Computed values

Compound	Case	Theory	Remark	TS energy shift, covered minus clean surface, gas-referenced [eV]
surface reaction RuO₄_ads → RuO₃_ads + O_ads on Ru(0001) with 11.8 × 10¹⁴ cm⁻² of preadsorbed H	cell cross-section 1.02 nm^2	optB88-vdW//rev-vdW-DF2	the same calculation in rev-vdW-DF2 missed its lab check on clean surfaces' barriers; the clean surface's value is doubtful	1.34